DFT results

crystal & system & theory & remark & result \\
\hline
amorphous mixed oxide of indium, gallium and zinc in the atomic proportions 2:3:1 & O atom (bonded to 2 Ga and 2 Zn; 3.18 Å from the defect) at an O vacancy (charge 0; the missing O was bonded to 1 In and 2 Ga; nearest metals In at 1.4 Å, Ga at 2.0 Å, Ga at 2.5 Å, Zn at 3.5 Å and Ga at 3.5 Å) & LAK on r2SCAN geometries & such values missed their lab check; a learned potential made the glass & quadrupole coupling C_Q of ¹⁷O -2.27 MHz \\
low-density amorphous InGaZnO$_{4}$ (4.75 g/cm³) & O atom (bonded to 1 In and 2 Ga; 2.98 Å from the defect) at an O vacancy holding one H (charge +1; as H on metal; the missing O was bonded to 1 Ga and 2 Zn; nearest metals Ga at 1.8 Å, Zn at 2.1 Å, Zn at 2.8 Å, In at 3.1 Å and Ga at 3.7 Å) & HSE06 on r2SCAN geometries & such values missed their lab check; a learned potential made the glass & quadrupole coupling C_Q of ¹⁷O 4.25 MHz \\
amorphous mixed oxide of indium, gallium and zinc in the atomic proportions 2:1:1 & O atom (bonded to 2 In and 1 Ga; to 2 In, 1 Ga and 1 Zn without the defect; 4.00 Å from the defect) at an O vacancy holding one H (charge +1; as H on metal; the missing O was bonded to 3 In and 1 Zn; nearest metals In at 1.9 Å, In at 2.2 Å, In at 2.3 Å, Ga at 3.5 Å and Zn at 3.5 Å) & DFT (r2SCAN) & such values missed their lab check; a learned potential made the glass; includes a lasting rearrangement of the glass; the sign means little, as η is near 1 & quadrupole coupling C_Q of ¹⁷O 3.20 MHz; field-gradient asymmetry η 0.98 \\
amorphous In-Ga-Zn oxide (In:Ga:Zn = 1:1:2) & O atom (bonded to 2 In and 2 Zn; 3.54 Å from the defect) at interstitial H (charge -1; as H on metal; nearest metals Zn at 1.7 Å, Zn at 1.7 Å, Zn at 2.7 Å, In at 2.9 Å and Zn at 3.0 Å) & HSE06 on r2SCAN geometries & such values missed their lab check; a learned potential made the glass; usually not the lowest form at this charge & quadrupole coupling C_Q of ¹⁷O 4.57 MHz \\
amorphous mixed oxide of indium, gallium and zinc in the atomic proportions 3:2:1 & O atom (bonded to 3 In and 1 Ga at 1.81 to 2.61 Å), defect-free, quenched sample 1 & r2SCAN with semicore states & such values missed their lab check; a learned potential made the glass & quadrupole coupling C_Q of ¹⁷O -3.08 MHz \\
amorphous mixed oxide of indium, gallium and zinc in the atomic proportions 4:1:1 & O atom (bonded to 4 In; 3.41 Å from the defect) at an O vacancy (charge +2; the missing O was bonded to 4 In; nearest metals In at 2.3 Å, In at 2.3 Å, In at 2.5 Å, In at 2.6 Å and Ga at 3.7 Å) & HSE06 on r2SCAN geometries & such values missed their lab check; a learned potential made the glass & quadrupole coupling C_Q of ¹⁷O -2.69 MHz \\
amorphous mixed oxide of indium, gallium and zinc in the atomic proportions 3:1:2 & O atom (bonded to 2 In, 1 Ga and 1 Zn at 1.88 to 2.23 Å), defect-free, quenched sample 2 & HSE06 on r2SCAN geometries & such values missed their lab check; a learned potential made the glass & quadrupole coupling C_Q of ¹⁷O 3.24 MHz \\
amorphous GaZnO_x (Ga/Zn = 1/2) & O atom (bonded to 1 Ga and 2 Zn; 3.47 Å from the defect) at interstitial H (charge -1; as a hydroxyl; nearest metals Zn at 2.5 Å, Zn at 2.7 Å, Zn at 2.8 Å, Ga at 2.9 Å and Ga at 3.0 Å) & LAK on r2SCAN geometries & such values missed their lab check; a learned potential made the glass; it may ionize in a larger cell; metals trap two of the electrons, and in HSE06 such forms are almost never as stable as charge +1 & quadrupole coupling C_Q of ¹⁷O 4.24 MHz \\
amorphous mixed oxide of indium, gallium and zinc in the atomic proportions 1:3:2 & O atom (bonded to 1 Ga and 2 Zn at 1.92 to 2.06 Å), defect-free, quenched sample 7 & r2SCAN with semicore states & such values missed their lab check; a learned potential made the glass & quadrupole coupling C_Q of ¹⁷O 3.56 MHz \\
amorphous GaZnO_x (Ga/Zn = 5/1) & O atom (bonded to 3 Ga; 3.54 Å from the defect) at an O vacancy holding one H (charge -1; as H on metal; the missing O was bonded to 3 Ga; nearest metals Ga at 1.5 Å, Ga at 1.7 Å, Ga at 2.1 Å, Ga at 3.2 Å and Ga at 3.4 Å) & LAK on r2SCAN geometries & such values missed their lab check; a learned potential made the glass; metals trap two of the electrons, and in HSE06 such forms are almost never as stable as charge +1 & quadrupole coupling C_Q of ¹⁷O 6.00 MHz \\
amorphous GaZnO_x (Ga/Zn = 2/1) & O atom (bonded to 2 Ga and 1 Zn at 1.79 to 2.08 Å), defect-free, quenched sample 1 & DFT (r2SCAN) & such values missed their lab check; a learned potential made the glass; the sign means little, as η is near 1 & quadrupole coupling C_Q of ¹⁷O -3.86 MHz; field-gradient asymmetry η 0.97 \\
amorphous In-Ga oxide (In:Ga = 1:1) & O atom (bonded to 1 In and 2 Ga; 3.20 Å from the defect) at an O vacancy holding two H (charge 0; as two H on metals; the missing O was bonded to 1 In and 2 Ga; nearest metals Ga at 1.9 Å, Ga at 2.0 Å, In at 2.2 Å, In at 3.2 Å and Ga at 3.2 Å) & LAK on r2SCAN geometries & such values missed their lab check; a learned potential made the glass & quadrupole coupling C_Q of ¹⁷O 4.09 MHz \\